Calculated properties

We ran r2SCAN meta-GGA on Ru-segregated Mo(110)/3C-SiC(111) coincidence interface, Si-terminated (minimum-energy site, areal solute density 1/0.84 nm⁻², commensurate 6:5 surface cells, θ = 19.5°, ε(SiC) = 2.3%, 0.2%) (remark: an idealized interface, with no sites tried inside the SiC) and found that its shortest Ru-Mo distance from the solute is 2.40 Å, its shortest Ru-Si distance from the solute is 2.49 Å, its shortest Ru-C distance from the solute is 2.53 Å, its Bader charge of the Ru solute is -0.59 e, its Hirshfeld magnetic moment of the Ru solute is 0.00 μB and its Voronoi volume of the Ru solute is 16.3 Å³.